Calculated properties

At the PBE0-D3(BJ) level, the gas-phase reaction Ru(vtms)(CO)4 → Ru(CO)4 + SiMe3(vinyl) (vtms: vinyltrimethylsilane) (remark: this method missed its lab check) shows a bond dissociation enthalpy at 298 K of 129.7 kJ/mol and a reaction entropy at 298 K and 1 bar of 197 J/(mol K).
According to ωB97M(2)//PBE0-D3(BJ), the gas-phase reaction SnCl3(OMe) → SnCl3 + OMe (remark: not checked against measurements) has a bond dissociation enthalpy at 298 K of 308.8 kJ/mol.
According to ωB97M-V//PBE0-D3(BJ), the gas-phase reaction MoCl4(thf)2 → MoCl4(thf) + THF (thf: tetrahydrofuran) (remark: this method missed its lab check) has a bond dissociation enthalpy at 298 K of 75.4 kJ/mol, a Gibbs energy of reaction at 298 K and 1 bar of 13 kJ/mol, a Gibbs energy of reaction at 500 K and 1 bar of -29 kJ/mol and a Gibbs energy of reaction at 700 K and 1 bar of -70 kJ/mol.
According to ωB97M-V//PBE0-D3(BJ), the gas-phase reaction BMeF2 → BF2 + Me (remark: not checked against measurements) has a bond dissociation enthalpy at 298 K of 467.6 kJ/mol, a Gibbs energy of reaction at 298 K and 1 bar of 422 kJ/mol, a Gibbs energy of reaction at 500 K and 1 bar of 390 kJ/mol and a Gibbs energy of reaction at 700 K and 1 bar of 358 kJ/mol.
According to ωB97M-V//PBE0-D3(BJ), the gas-phase reaction Ga(SiH3)Cl2 → GaCl2 + SiH3 (remark: not checked against measurements) has a bond dissociation enthalpy at 298 K of 287.9 kJ/mol, a Gibbs energy of reaction at 298 K and 1 bar of 246 kJ/mol, a Gibbs energy of reaction at 500 K and 1 bar of 216 kJ/mol and a Gibbs energy of reaction at 700 K and 1 bar of 186 kJ/mol.
At the ωB97M-V//PBE0-D3(BJ) level, the gas-phase reaction ZrF4(C2H4) → ZrF4 + C2H4 (remark: not checked against measurements) shows a bond dissociation enthalpy at 298 K of 30.9 kJ/mol, a Gibbs energy of reaction at 298 K and 1 bar of -4 kJ/mol, a Gibbs energy of reaction at 500 K and 1 bar of -30 kJ/mol and a Gibbs energy of reaction at 700 K and 1 bar of -54 kJ/mol.
According to r2SCAN-D4//PBE0-D3(BJ), the gas-phase reaction LaCl3(OH2) → LaCl3 + H2O (remark: not checked against measurements) has a bond dissociation enthalpy at 298 K of 92.0 kJ/mol.
At the CCSD(T)//PBE0-D3(BJ) level, the gas-phase reaction AsMe2(SiMe3) → AsMe2 + SiMe3 shows a bond dissociation enthalpy at 298 K of 278.6 kJ/mol.
According to r2SCAN-D4//PBE0-D3(BJ), the gas-phase reaction MoO2F2 → MoO2F + F has a bond dissociation enthalpy at 298 K of 563.9 kJ/mol.
At the CCSD(T)//PBE0-D3(BJ) level, the gas-phase reaction Si(NMe2)3(NC4H8) → Si(NMe2)3 + NC4H8 (NC4H8: pyrrolidino) (remark: not checked against measurements) shows a bond dissociation enthalpy at 298 K of 412.7 kJ/mol.
According to CCSD(T)//PBE0-D3(BJ), the gas-phase reaction Pt(vtms)(CO)3 → Pt(vtms)(CO)2 + CO (vtms: vinyltrimethylsilane) (remark: not checked against measurements) has a bond dissociation enthalpy at 298 K of 1.5 kJ/mol.
According to ωB97M(2)//PBE0-D3(BJ), the gas-phase reaction Ga(SH)3 → Ga(SH)2 + SH (remark: not checked against measurements) has a bond dissociation enthalpy at 298 K of 343.0 kJ/mol.
According to r2SCAN-D4//PBE0-D3(BJ), the gas-phase reaction SnH2(NH2Me) → SnH2 + MeNH2 (remark: not checked against measurements) has a bond dissociation enthalpy at 298 K of 104.5 kJ/mol.
At the ωB97M(2)//PBE0-D3(BJ) level, the gas-phase reaction RuH2(PF3)4 → RuH2(PF3)3 + PF3 (remark: this method missed its lab check) shows a bond dissociation enthalpy at 298 K of 198.9 kJ/mol.
According to r2SCAN-D4//PBE0-D3(BJ), the gas-phase reaction B(OH)2 → B(OH) + OH (remark: not checked against measurements) has a bond dissociation enthalpy at 298 K of 439.2 kJ/mol.
At the r2SCAN-D4//PBE0-D3(BJ) level, the gas-phase reaction BF3(thf) → BF3 + THF (thf: tetrahydrofuran) (remark: this method missed its lab check) shows a bond dissociation enthalpy at 298 K of 72.6 kJ/mol.
At the ωB97M-V//PBE0-D3(BJ) level, the gas-phase reaction BCl2 → BCl + Cl (remark: not checked against measurements) shows a bond dissociation enthalpy at 298 K of 330.9 kJ/mol, a Gibbs energy of reaction at 298 K and 1 bar of 299 kJ/mol, a Gibbs energy of reaction at 500 K and 1 bar of 276 kJ/mol and a Gibbs energy of reaction at 700 K and 1 bar of 254 kJ/mol.
At the r2SCAN-D4//PBE0-D3(BJ) level, the gas-phase reaction Mo(OEt)4 → Mo(OEt)3 + OEt (remark: not checked against measurements) shows a bond dissociation enthalpy at 298 K of 310.9 kJ/mol.
At the r2SCAN-D4//PBE0-D3(BJ) level, the gas-phase reaction Si(NMe2)2(OH)2 → Si(NMe2)(OH)2 + NMe2 (remark: not checked against measurements) shows a bond dissociation enthalpy at 298 K of 379.4 kJ/mol.
According to ωB97M(2)//PBE0-D3(BJ), the gas-phase reaction PbCl4 → PbCl3 + Cl has a bond dissociation enthalpy at 298 K of 256.4 kJ/mol.
According to CCSD(T)//PBE0-D3(BJ), the gas-phase reaction AuCl(OH2) → AuCl + H2O has a bond dissociation enthalpy at 298 K of 111.5 kJ/mol.
According to ωB97M-V//PBE0-D3(BJ), the gas-phase reaction SnMe3(OtBu) → SnMe3 + OtBu (remark: not checked against measurements) has a bond dissociation enthalpy at 298 K of 348.3 kJ/mol, a Gibbs energy of reaction at 298 K and 1 bar of 295 kJ/mol, a Gibbs energy of reaction at 500 K and 1 bar of 256 kJ/mol and a Gibbs energy of reaction at 700 K and 1 bar of 219 kJ/mol.
According to CCSD(T)//PBE0-D3(BJ), the gas-phase reaction Ga(NH2)2(NMe2) → Ga(NH2)(NMe2) + NH2 (remark: not checked against measurements) has a bond dissociation enthalpy at 298 K of 377.4 kJ/mol.
At the r2SCAN-D4//PBE0-D3(BJ) level, the gas-phase reaction Ta(vinyl)Cl4 → TaCl4 + vinyl (remark: not checked against measurements) shows a bond dissociation enthalpy at 298 K of 250.5 kJ/mol.